Simulation summary

- AlN(0001), with NH2 on three in four of the top Al atoms and NH3 on the rest, Hf atom (bonded to 4 Cl, and to 3 N of the surface) of intact adsorbed HfCl4, coverage 1.00 per nm²: r²SCAN ΔSCF on r²SCAN+rVV10 geometries (remark: its lab check passed, but had no case like this; the slab has an unscreened polarization field; the slab's own field lowers the top's lines by roughly 0.55 eV against the substrate's; its calibration, in a metal, may not carry over; less sure for a transition metal in a compound) Hf 4f7/2 core ionization energy (relative to the vacuum level of the surface with no adsorbate, calibrated using one experimental peak) 20.42 eV
- hydroxylated monoclinic HfO2(-111), with 2.3 terminal OH, 2.3 bridging OH and 2.3 H2O per nm², surface Hf atom (bonded to 6 O, and to O of the adsorbate; 1.9 Å below the adsorbate-free surface's top heavy atom) beside reacted acetic acid (split into C2H3O2 (on Hf) and H (on O)), coverage 0.76 per nm²: HSE06 ΔSCF on r²SCAN+rVV10 geometries (remark: its lab check passed, but had no case like this; its calibration, in a metal, may not carry over; other products may be lower; less sure for a transition metal in a compound) Hf 4f7/2 core ionization energy (relative to the vacuum level of the surface with no adsorbate, calibrated using one experimental peak) 21.03 eV
- amorphous SiO2 with 4.1 OH per nm², Hf atom (bonded to 4 N, and to O of the surface) of intact adsorbed Hf(NEtMe)4, coverage 0.69 per nm²: HSE06 ΔSCF on r²SCAN+rVV10 geometries (remark: its lab check passed, but had no case like this; one small patch, and a learned potential made the glass; the surface is metastable, as it has a lower form; its calibration, in a metal, may not carry over; at best metastable, as a reacted form is lower; less sure for a transition metal in a compound) Hf 4f7/2 core ionization energy (relative to the vacuum level of the surface with no adsorbate, calibrated using one experimental peak) 20.82 eV
- hydroxylated α-Al2O3(0001) surface with 15.3 bridging OH groups per nm², Hf atom (bonded to 4 I, and to 3 O of the surface) of intact adsorbed HfI4, adsorbate coverage of 0.73 per nm²: HSE06 ΔSCF on r²SCAN+rVV10 geometries (remark: its lab check passed, but had no case like this; its calibration, in a metal, may not carry over; less sure for a transition metal in a compound) Hf 4f7/2 core ionization energy (relative to the vacuum level of the surface with no adsorbate, calibrated using one experimental peak) 21.25 eV
- NH2/NH-terminated β-Si3N4(0001) with 6.0 NH2 nm⁻² and 6.0 NH nm⁻², Hf atom (in Cl3Hf; bonded to 3 Cl, and to 4 N of the surface) of the adsorbed product of the step N-H* + HfCl4 → N-HfCl3* + HCl, adsorbate coverage of 0.67 per nm²: PBEsol ΔSCF on r²SCAN+rVV10 geometries (remark: its lab check passed, but had no case like this; its calibration, in a metal, may not carry over; the product may have lower forms; less sure, as electrons probably drifted into a level that the hole pulls down; less sure for a transition metal in a compound) Hf 4f7/2 core ionization energy (relative to the vacuum level of the surface with no adsorbate, calibrated using one experimental peak) 19.96 eV
- clean Al(111), Hf atom (in Cl3Hf; bonded to 3 Cl, and to 3 Al of the surface) of the adsorbed product of the step HfCl4 → HfCl3* + Cl*, adsorbate coverage of 0.91 per nm²: RPBE ΔSCF on r²SCAN+rVV10 geometries (remark: its lab check passed, but had no case like this; its calibration, in a metal, may not carry over; the product may have lower forms; less sure for a transition metal in a compound) Hf 4f7/2 core-level binding energy (CLBE, Fermi-level reference, aligned to one measured peak) 15.76 eV
- hydroxylated hexagonal La2O3(0001) (10.0 OH/nm²), Hf atom (in C4H12HfN2; bonded to 2 N, and to 3 O of the surface) of the adsorbed product of the step O-H* + O-Hf(NMe2)3* → (O)2Hf(NMe2)2* + HNMe2 (earlier: Hf(NMe2)4 binds at O-H and loses NMe2 as HNMe2), adsorbate coverage of 0.83 per nm²: PBEsol ΔSCF on r²SCAN+rVV10 geometries (remark: its lab check passed, but had no case like this; one of several forms of this termination; the surface is metastable, as it has a lower form; its calibration, in a metal, may not carry over; the product may have lower forms; a little less sure, as it converged slowly; less sure for a transition metal in a compound) Hf 4f7/2 core ionization energy (relative to the vacuum level of the surface with no adsorbate, calibrated using one experimental peak) 18.20 eV
- clean W(110), Hf atom (bonded to 4 I, and to 4 W of the surface) of intact adsorbed HfI4, adsorbate coverage of 0.88 per nm²: RPBE ΔSCF on r²SCAN+rVV10 geometries (remark: its lab check passed, but had no case like this; partly dissociated, with a bond stretched by over 18%; its calibration, in a metal, may not carry over; less sure for a transition metal in a compound) Hf 4f7/2 core-level binding energy (CLBE, Fermi-level reference, aligned to one measured peak) 14.94 eV
- bare Mo(110), Hf atom (bonded to 4 N, and to Mo of the surface) of intact adsorbed Hf(NMe2)4, coverage 0.89 per nm²: PBEsol ΔSCF on r²SCAN+rVV10 geometries (remark: its lab check passed, but had no case like this; its calibration, in a metal, may not carry over; less sure for a transition metal in a compound) Hf 4f7/2 core-level binding energy (CLBE, Fermi-level reference, aligned to one measured peak) 14.90 eV
- (2×1)-reconstructed Si(100) surface with one Si–OH and one Si–H per dimer, all Si–OH on the same side of the row, Hf atom (in C9H24HfN3; bonded to 3 N, and to O of the surface) of the adsorbed product of the step O-H* + Hf(NEtMe)4 → O-Hf(NEtMe)3* + HNEtMe, adsorbate coverage of 0.85 per nm²: r²SCAN ΔSCF on r²SCAN+rVV10 geometries (remark: its lab check passed, but had no case like this; its calibration, in a metal, may not carry over; the product may have lower forms; less sure, as electrons probably drifted into a level that the hole pulls down; less sure for a transition metal in a compound) Hf 4f7/2 core ionization energy (relative to the vacuum level of the surface with no adsorbate, calibrated using one experimental peak) 20.06 eV
- clean Ru(0001), Hf atom (bonded to 4 O, and to Ru of the surface) of intact adsorbed Hf(OMe)4, adsorbate coverage of 0.99 per nm²: PBEsol ΔSCF on r²SCAN+rVV10 geometries (remark: its lab check passed, but had no case like this; its calibration, in a metal, may not carry over; less sure for a transition metal in a compound) Hf 4f7/2 core-level binding energy (CLBE, Fermi-level reference, aligned to one measured peak) 15.00 eV
- bare TiN(100), Hf atom (bonded to 4 Br, and to N of the surface) of intact adsorbed HfBr4, coverage 0.86 per nm²: RPBE ΔSCF on r²SCAN+rVV10 geometries (remark: its lab check passed, but had no case like this; its calibration, in a metal, may not carry over; less sure for a transition metal in a compound) Hf 4f7/2 core-level binding energy (CLBE, Fermi-level reference, aligned to one measured peak) 15.75 eV